Computed values

Calculations on a single Co adatom on one layer of pseudomorphic Cu on Ir(111) with transition-state theory on PBEsol with r²SCAN+rVV10's prefactor (remark: not checked against measurements; the added element's arrangement is assumed; only a scale, as the barrier is under 3 kT) yield a rate per path of hopping in the easiest direction (250 °C) of 2.3e+11 s⁻¹ and a rate per path of hopping in the easiest direction (400 °C) of 3.9e+11 s⁻¹. With transition-state theory on r²SCAN+rVV10, we obtain for a single Ir atom adsorbed on monolayer 1T-HfSe₂ (remark: this method missed its lab check on barriers; may depend on the cell and k-mesh; the prefactor is assumed, and may be tenfold off) a rate per path of hopping in the easiest direction (25 °C) of 620000 s⁻¹, a rate per path of hopping in the easiest direction (100 °C) of 2e+07 s⁻¹, a rate per path of hopping in the easiest direction (250 °C) of 1.1e+09 s⁻¹ and a rate per path of hopping in the easiest direction (400 °C) of 1.1e+10 s⁻¹.